First-principles data

| crystal | space group | case | method | remark | substitution energy [eV] |
|---|---|---|---|---|---|
| 2H-MoTe2 | P63/mmc | K substituting for Mo, 1 in 8 | vdW-DF-cx | doubtful: it includes the strain energy of another functional's geometry | 3.14 |